First-principles data

DFT (r2SCAN) run on Al2Zr2TeSe (P4mm), +2% biaxial strain in the (110) plane finished: strain normal to the (110) plane = -2.901 %
DFT (r2SCAN) run on D022 NbAl3, +2% biaxial strain in the (110) plane finished: strain normal to the (110) plane = -0.474 %
DFT (r2SCAN) run on MgZr2Pt9 (P4/mmm, tetragonal), -1% biaxial strain in the (110) plane finished: strain normal to the (110) plane = 0.914 %
DFT (r2SCAN) run on SrHg2Ga2 (P4/nmm, tetragonal), -2% biaxial strain in the (110) plane finished: strain normal to the (110) plane = 2.076 %
DFT (r2SCAN) run on Mg5Zr4 (I4/mmm, tetragonal), -2% biaxial strain in the (110) plane finished: strain normal to the (110) plane = 2.095 %
hybrid DFT (HSE06) run on W3MoO12 (I4mm, tetragonal), -1% biaxial strain in the (110) plane finished: strain normal to the (110) plane = 0.788 %
DFT (r2SCAN) run on Li2CaZrAs4 (P4mm, tetragonal), +0.75% biaxial strain in the (110) plane finished: strain normal to the (110) plane = -0.466 %
DFT (r2SCAN) run on Mn3AuN (P-4m2, tetragonal), +1.5% biaxial strain in the (110) plane finished: strain normal to the (110) plane = -1.116 %
DFT (r2SCAN) run on Zn2InSb2 (I4/mmm, tetragonal), -1.2% biaxial strain in the (110) plane finished: strain normal to the (110) plane = 1.836 %
hybrid DFT (HSE06) run on WO3 (P-421m, tetragonal), +1% biaxial strain in the (110) plane finished: strain normal to the (110) plane = -0.869 %
DFT (r2SCAN) run on TiNbV2N4 (P4/mmm, tetragonal), +1% biaxial strain in the (110) plane finished: strain normal to the (110) plane = -0.558 %
DFT (r2SCAN) run on Ni8B3C (P422, tetragonal), +1.2% biaxial strain in the (110) plane finished: strain normal to the (110) plane = -0.959 %
DFT (r2SCAN) run on V3Ru2 (P4/mmm, tetragonal), -2% biaxial strain in the (110) plane finished: strain normal to the (110) plane = 1.962 %
DFT-PBEsol run on MgZn2O3 (I-4m2, tetragonal), +1% biaxial strain in the (110) plane finished: strain normal to the (110) plane = -1.528 %
DFT (r2SCAN) run on MnSn2 (I4/mcm, tetragonal), -1.2% biaxial strain in the (110) plane finished: strain normal to the (110) plane = 0.810 %
DFT (r2SCAN) run on Nb2Co3Al (P4/mmm, tetragonal), +4.5% biaxial strain in the (110) plane finished: strain normal to the (110) plane = -5.138 %
hybrid DFT (HSE06) run on MgCd3Te4 (I-42m), +0.75% biaxial strain in the (110) plane finished: strain normal to the (110) plane = -0.655 %
DFT (r2SCAN) run on Nb3Si2 (P4/mbm), -3% biaxial strain in the (110) plane finished: strain normal to the (110) plane = 2.207 %
DFT (r2SCAN) run on Mg2RuCu (P4/mmm, tetragonal), +3% biaxial strain in the (110) plane finished: strain normal to the (110) plane = -2.191 %
DFT (r2SCAN) run on Mo2FeB2 (P4/mbm, tetragonal), +0.8% biaxial strain in the (110) plane finished: strain normal to the (110) plane = -0.498 %
DFT (r2SCAN) run on Ir8Ni (I4/mmm, tetragonal), +1% biaxial strain in the (110) plane finished: strain normal to the (110) plane = -0.885 %
hybrid DFT (HSE06) run on Hg2MgSTe2 (I-4m2), +1% biaxial strain in the (110) plane finished: strain normal to the (110) plane = -1.377 %
DFT (r2SCAN) run on Zr5WZn2 (I4/mmm), -2% biaxial strain in the (110) plane finished: strain normal to the (110) plane = 3.573 %
DFT (r2SCAN) run on Nb5Si3 (I4/mcm, tetragonal), -3.6% biaxial strain in the (110) plane finished: strain normal to the (110) plane = 2.504 %